Simulation summary

Compound & Symmetry & System & Method & Remark & Conduction-band effective mass [m0] \\
\hline
ordered Cd₀.₂₅Zn₀.₇₅O & No. 8 & uniaxially strained by +2% along [100] & GGA-PBE & doubtful: the gap is so narrow that the bands may be inverted & 0.07 \\